Calculated properties

crystal; symmetry; system; functional; remark; result
SiO2/4H-SiC(11-20) stack; -; "Si atom (bonded to 2 O at 1.62 Å and 2 C at 1.78 to 1.91 Å; 2.6 Å from the defect's centre; 0.2 Å into the amorphous SiO2 from the interface) at Si on C's site (charge 0; 2.0 Å into the 4H-SiC from the interface) in a stack"; HSE06 ΔSCF; "atoms' shifts narrowly missed their lab check; one small model of the interface; the frozen core made Si's shifts 12% too large in test molecules; includes this model's interface dipole"; Si 2p binding energy shift with respect to the average in the interior of defect-free 4H-SiC 0.72 eV
Si4O5N2/Si(001) interface; -; "Si atom (bonded to 4 Si at 2.37 to 2.43 Å; 2.9 Å from the defect's centre; 2.1 Å into the Si from the interface) at interstitial H (charge -1; 1.0 Å into the Si from the interface) in a stack"; PBEsol ΔSCF on HSE06 geometries; "atoms' shifts narrowly missed their lab check; one small model of the interface; a bond of the stack has broken; the frozen core made Si's shifts 12% too large in test molecules"; "EB(Si 2p, with defect) − EB(Si 2p, same atom without defect) -0.41 eV; initial-state contribution to the Si 2p core-level shift relative to the same atom without the defect -0.39 eV; contribution of final-state screening to the silicon 2p XPS shift compared with the same atom without the defect -0.02 eV"
SiO2/Si3N4 interface; -; "Si atom (bonded to 3 N at 1.75 to 1.79 Å and 1 Si at 2.42 Å; 1.5 Å from the defect's centre; 0.5 Å into the amorphous Si3N4 from the interface) at an O vacancy (charge -1; spin moment 1 μB; 0.3 Å into the amorphous Si3N4 from the interface) in a stack"; PBEsol ΔSCF on HSE06 geometries; "atoms' shifts narrowly missed their lab check; one small model of the interface; the mean of any spin-split line; the carrier is trapped on other atoms nearby; the frozen core made Si's shifts 12% too large in test molecules"; Si 2p XPS peak shift toward higher binding energy from the average position inside the amorphous Si3N4 before the defect is introduced -0.51 eV
Si3N4/Si(001) interface; -; "Si atom (bonded to 1 N at 1.82 Å and 2 Si at 2.36 to 2.45 Å; 3.2 Å from the defect's centre; 1.0 Å into the Si from the interface) at an N vacancy with added H (charge 0; 0.3 Å into the amorphous Si3N4 from the interface) in a stack"; PBEsol ΔSCF on HSE06 geometries; "atoms' shifts narrowly missed their lab check; one small model of the interface; atoms move off their sites; the frozen core made Si's shifts 12% too large in test molecules"; "EB(Si 2p, with defect) − EB(Si 2p, same atom without defect) -0.72 eV; initial-state contribution to the Si 2p core-level shift relative to the same atom without the defect -0.28 eV; contribution of final-state screening to the silicon 2p XPS shift compared with the same atom without the defect -0.44 eV"
(001)Si/SiO2 structure at 1.5% equibiaxial compressive strain; -; "Si atom (bonded to 1 H at 1.52 Å and 4 O at 1.70 to 1.72 Å; bonded to the added H; 5.4 Å into the amorphous SiO2 from the interface) at interstitial H (charge -1; 5.1 Å into the amorphous SiO2 from the interface) in a stack"; PBEsol ΔSCF on HSE06 geometries; "atoms' shifts narrowly missed their lab check; one small model of the interface; the frozen core made Si's shifts 12% too large in test molecules"; "EB(Si 2p, with defect) − EB(Si 2p, same atom without defect) -2.10 eV; initial-state contribution to the Si 2p core-level shift relative to the same atom without the defect -1.80 eV; contribution of final-state screening to the silicon 2p XPS shift compared with the same atom without the defect -0.30 eV"
HfO2/SiO2 on Si(110); -; "Si atom (bonded to 4 O at 1.60 to 1.73 Å; 2.3 Å from the defect's centre; 1.1 Å into the amorphous SiO2 from the Si/SiO2 interface at the channel's lower face) at interstitial H (charge +1; 1.5 Å into the amorphous SiO2 from the Si/SiO2 interface at the channel's lower face) in a stack"; HSE06 ΔSCF; "atoms' shifts narrowly missed their lab check; one small model of the interface; the frozen core made Si's shifts 12% too large in test molecules; includes this model's interface dipole"; Si 2p core-level shift relative to the mean binding energy inside defect-free Si 4.42 eV
4H-SiC; P6_3mc; S–O complex (S_C–O_C), 4H polytype, charge +2, on the C site with 4 Si at 1.89 Å, atom: Si with 2 C at 1.87 to 1.88 Å, 1 O at 1.95 Å, 1 Si at 2.41 Å and 1 S at 2.46 Å, 2.0 Å from the defect; PBEsol ΔSCF on r²SCAN geometries; "such values missed their lab check; the frozen core may make Si's shifts 10 to 20% too large"; "ΔEB(Si 2p) relative to the same site in the perfect lattice 1.21 eV; Si 2p core-level binding energy shift relative to the average over Si sites in the perfect crystal 1.23 eV"
monoclinic HfO2(001) slab supported on non-crystalline SiO2; -; "Si atom (bonded to 3 O at 1.68 to 1.71 Å and 1 Hf at 2.86 Å; 1.3 Å from the defect's centre; 0.6 Å into the amorphous SiO2 from the interface) at an O vacancy (charge -1; spin moment 1 μB; 0.6 Å into the amorphous SiO2 from the interface) in a stack"; PBEsol ΔSCF on HSE06 geometries; "atoms' shifts narrowly missed their lab check; one small model of the interface; the mean of any spin-split line; the frozen core made Si's shifts 12% too large in test molecules"; Si 2p XPS peak shift toward higher binding energy from the average position inside the amorphous SiO2 before the defect is introduced -2.47 eV
beta-Ga2O3; -; Si–In complex (Si_Ga–In_Ga), charge +1, on the Ga site with 6 O at 1.94 to 2.07 Å and the Ga site with 4 O at 1.84 to 1.87 Å, atom: Si with 4 O at 1.64 to 1.66 Å, part of the defect; HSE06 ΔSCF on r²SCAN geometries; "such values missed their lab check; the frozen core may make Si's shifts 10 to 20% too large"; Si 2p core-level shift with respect to Si_Ga in the +1 charge state 0.00 eV
HfO2/SiO2/Si0.75Ge0.25(001) (channel strained to Si); -; "Si atom (bonded to 1 F at 1.60 Å, 1 O at 1.65 Å, 1 Si at 2.31 Å and 1 Ge at 2.33 Å; bonded to the added F; 0.7 Å into the Si0.75Ge0.25 from the Si0.75Ge0.25/SiO2 interface at the channel's upper face) at a Si dangling bond (backed by one Ge, one O and one Si) with added F (charge 0; 0.2 Å into the Si0.75Ge0.25 from the Si0.75Ge0.25/SiO2 interface at the channel's upper face) in a stack"; PBEsol ΔSCF on HSE06 geometries; "atoms' shifts narrowly missed their lab check; one small model of the interface; the alloy is an ordered stand-in; the frozen core made Si's shifts 12% too large in test molecules"; "Si 2p BE shift (reference: mean line position inside defect-free Si0.75Ge0.25) 1.70 eV; Si 2p initial-state shift with respect to the average binding energy in the interior of the Si0.75Ge0.25 without the defect 0.96 eV; Si 2p CLS, final-state term (zero at the mean line inside defect-free Si0.75Ge0.25) 0.74 eV"
Hf0.5Zr0.5O2/SiO2 on Si(001); -; "Si atom (bonded to 4 Si at 2.34 to 2.35 Å; 2.7 Å from the defect's centre; 7.1 Å into the Si from the Si/SiO2 interface at the channel's lower face) at interstitial H (charge -1; 7.4 Å into the Si from the Si/SiO2 interface at the channel's lower face) in a stack"; HSE06 ΔSCF; "atoms' shifts narrowly missed their lab check; one small model of the interface; the frozen core made Si's shifts 12% too large in test molecules"; EB(Si 2p, with defect) − EB(Si 2p, same atom without defect) -0.49 eV
amorphous SiO2 on amorphous InGaZnO4 (model 2); -; "Si atom (bonded to 3 O at 1.59 Å and 1 H at 1.64 Å; bonded to the added H; 5.7 Å into the amorphous SiO2 from the interface) at an O vacancy with added H (charge +1; 5.7 Å into the amorphous SiO2 from the interface) in a stack"; PBEsol ΔSCF on HSE06 geometries; "atoms' shifts narrowly missed their lab check; one small model of the interface; a final state kept from drawing electrons into an empty level; the frozen core made Si's shifts 12% too large in test molecules"; "EB(Si 2p, with defect) − EB(Si 2p, same atom without defect) 1.42 eV; initial-state contribution to the Si 2p core-level shift relative to the same atom without the defect 1.75 eV; contribution of final-state screening to the silicon 2p XPS shift compared with the same atom without the defect -0.33 eV"
SiO2 on Si0.75Ge0.25(001) pseudomorphic to Si; -; "Si atom (bonded to 3 O at 1.61 to 1.65 Å and 1 Si at 2.52 Å; 1.3 Å from the defect's centre; 5.6 Å into the amorphous SiO2 from the other interface) at an O vacancy (charge 0; 5.6 Å into the amorphous SiO2 from the interface) in a stack"; PBEsol ΔSCF on HSE06 geometries; "atoms' shifts narrowly missed their lab check; one small model of the interface; the alloy is an ordered stand-in; the frozen core made Si's shifts 12% too large in test molecules"; "EB(Si 2p, with defect) − EB(Si 2p, same atom without defect) -0.63 eV; initial-state contribution to the Si 2p core-level shift relative to the same atom without the defect -0.02 eV; contribution of final-state screening to the silicon 2p XPS shift compared with the same atom without the defect -0.61 eV"
Si3N4 on the polar faces of Al0.25Ga0.75N; -; "Si atom (bonded to 3 N at 1.74 to 1.82 Å and 1 Si at 2.44 Å; 1.8 Å from the defect's centre; 4.6 Å into the amorphous Si3N4 from the interface at the metal face (0001) of Al0.25Ga0.75N) at an N vacancy (charge +1; 5.3 Å into the amorphous Si3N4 from the interface at the N face (000-1) of Al0.25Ga0.75N) in a stack"; HSE06 ΔSCF; "atoms' shifts narrowly missed their lab check; one small model of the interface; includes a wider rearrangement of the stack; the frozen core made Si's shifts 12% too large in test molecules"; EB(Si 2p, with defect) − EB(Si 2p, same atom without defect) -0.94 eV